Simulation summary

The (11-20) face of CdSnAs2 (R-3m) (4.0 Å thick film) was studied in optB88-vdW, where its surface energy equals 0.38 J/m^2.
The (1 1 0) face of IrNi2Cu (Pmmm) (6.3 Å thick film) was studied in PET-OMat-S (machine-learned potential), where its surface energy equals 1.91 J/m^2.
Within LDA, the (0 0 1) face of ReSTe (F-43m) (5.0 Å thick film) (remark: doubtful: it includes the strain energy of another functional's geometry) is found to have a surface energy of 0.86 J/m^2.
The (1 0 1) face of L10 MnGa (8.7 Å thick film) was studied in SevenNet-0 (machine-learned potential), where its surface energy equals 1.24 J/m^2.
The (110) surface of RuFe2Ni3 (P4/mmm) (5.3 Å film) was studied in GGA-PBEsol, where its surface energy equals 2.73 J/m^2.
The (0001) face of Cu2ZrP2 (P-3m1) (18.2 Å thick film) was studied in GGA-PBEsol, where its surface energy equals 0.80 J/m^2.
The (11-20) face of GaAlPAs (P3m1) (9.8 Å thick film) was studied in PET-OMAD-S (machine-learned potential), where its surface energy equals 0.74 J/m^2.
The (11-20) face of CuPt-ordered In0.5Al0.5P (R3m) (6.1 Å thick film) was studied in optB88-vdW (remark: doubtful: it includes the strain energy of another functional's geometry), where its surface energy equals 0.91 J/m^2.
Within r²SCAN, the (0 1 0) face of TaNbO5 (P2_1/m) (9.6 Å thick film) is found to have a surface energy of 0.88 J/m^2.
Within GGA-PBEsol, the (0 0 1) face of CuAuSn (I4/mmm) (19.2 Å thick film) is found to have a surface energy of 0.81 J/m^2.
Within MACE-MPA-0 (machine-learned potential), the (1 0 0) face of YTiGe (P4/nmm) (6.0 Å thick film) is found to have a surface energy of 1.45 J/m^2.
Within AM05, the (0 0 1) face of rutile VO2 (5.6 Å thick film) (remark: doubtful: it includes the strain energy of another functional's geometry) is found to have a surface energy of 1.09 J/m^2.
Within GGA-PBEsol, the (1 0 0) face of NbAsP (C2/m) (15.8 Å thick film) is found to have a surface energy of 2.36 J/m^2.
Within SevenNet-l3i5 (machine-learned potential), the (1 1 0) face of BaFe2S3 (Cmcm) (20.3 Å thick film) is found to have a surface energy of 0.18 J/m^2.
The (0 0 1) face of rutile HfO2 (19.4 Å thick film) was studied in r²SCAN, where its surface energy equals 2.06 J/m^2.
The (1 1 1) face of Ag (21.5 Å thick film) was studied in PET-MAD-S 1.6 (machine-learned potential), where its surface energy equals 0.92 J/m^2. As measured, Ag (Fm-3m) has a mean surface energy of 1.14 J/m².
The (10-10) face of CoCuSn2 (P-3m1) (13.8 Å thick film) was studied in GGA-PBEsol, where its surface energy equals 1.25 J/m^2.
Within r²SCAN, the (010) surface of TiGeO4 (Cmmm) (6.4 Å film) is found to have a surface energy of 0.89 J/m^2.
The (1 1 1) face of δ′-LiAl3 (11.6 Å thick film) was studied in PBE+D3 (remark: doubtful: it includes the strain energy of another functional's geometry), where its surface energy equals 1.09 J/m^2.
The (1 0 0) face of orthorhombic CuSe2 (9.9 Å thick film) was studied in PBE+D3(BJ) (remark: doubtful: it includes the strain energy of another functional's geometry), where its surface energy equals 0.74 J/m^2.
The (010) surface of Ga2Al3 (C2/m) (8.8 Å film) was studied in GGA-PBE, where its surface energy equals 0.77 J/m^2.
The (0 0 1) face of Cs3HF2 (Immm) (12.8 Å thick film) was studied in r²SCAN, where its surface energy equals 0.30 J/m^2.
Within MACE-MPA-0 (machine-learned potential), the (11-20) face of PtCoSi4 (R-3m) (7.7 Å thick film) is found to have a surface energy of 1.35 J/m^2.
The (111) surface of Au (Fm-3m) (16.8 Å film) was studied in EAM (force field), where its surface energy equals 0.79 J/m^2. Experimentally, Au (Fm-3m) has a mean surface energy of 1.35 J/m² (solid-vapor).